{"compound": "LiBO2", "space_group": "No. 122", "method": "r²SCAN", "ε∞ (r2SCAN)": 2.81}
{"compound": "ZnAlAsSe", "space_group": "No. 164", "method": "r²SCAN+rVV10", "ρ [g/cm³]": 4.42, "energy relative to competing phases [meV/atom]": 169, "cohesive energy of the solid [eV per atom]": 3.35}
{"compound": "RbAuAl2Te4 (rubidium gold aluminum telluride)", "space_group": "No. 2", "method": "HSE06", "theoretical direct band gap [eV]": 2.61}
{"compound": "NaInSb2", "space_group": "Pca21", "method": "r²SCAN+rVV10", "ρ [g/cm³]": 5.01, "energy relative to competing phases [meV/atom]": 32, "cohesive energy of the solid [eV per atom]": 2.63}
{"compound": "low-temperature monoclinic BaBiO3", "space_group": "No. 14", "method": "r²SCAN", "ρ [g/cm³]": 7.90, "energy relative to competing phases [meV/atom]": -21, "cohesive energy of the solid [eV per atom]": 4.56, "experiment": "BaBiO3 (orthorhombic): density 7.88 g/cm³"}
{"compound": "LiMo4N5 (lithium molybdenum nitride)", "space_group": "No. 160", "method": "isotropic Eliashberg theory in r²SCAN", "isotropic Eliashberg Tc (r2SCAN) [K]": 27.6}
{"compound": "ordered NaBa0.75Sr0.25TiTaO6", "space_group": "No. 8", "method": "r²SCAN+rVV10", "ρ [g/cm³]": 6.36, "energy relative to competing phases [meV/atom]": 24, "cohesive energy of the solid [eV per atom]": 6.56}
{"compound": "Ba3La2Lu2O9 (barium lanthanum lutetium oxide)", "space_group": "No. 146", "system": "temperature: 300", "method": "Boltzmann equation in PET-MAD, on a structure that the potential relaxed and DFT didn't", "mean relative phonon linewidth at 300 K (BTE, machine-learning potential) [%]": 10.40}